Computed values

[GGA-PBE] Cu2CaO2 in I41/amd: volume per atom = 13.6 A^3/atom